First-principles data

## O vacancy near the interface of amorphous Al2O3 on single-layer WSe2, z = 2.1 Å into a-Al2O3 (z = 0 at interface 2), bonding neighbors: 3 Al
TASK results
remark: one site in one model; one charge is only metastable; not converged with the cell's size; a lower structure may be missing; the same calculation in HSE06 missed its lab check
thermodynamic charge transition level ε(+2/0) relative to the valence band maximum of monolayer WSe2: -0.07 eV

## H interstitial near the amorphous HfO2/monolayer WSe2 interface, z = 5.6 Å into a-HfO2 (z = 0 at interface 2), nearest bonded atoms 1 O at q = +1 and 3 Hf at q = -1
HISS results
remark: one site in one model; one charge is only metastable; the same calculation in HSE06 missed its lab check
thermodynamic charge transition level ε(+1/0) relative to the valence band maximum of monolayer WSe2: 3.66 eV
thermodynamic charge transition level ε(0/-1) relative to the valence band maximum of monolayer WSe2: -0.13 eV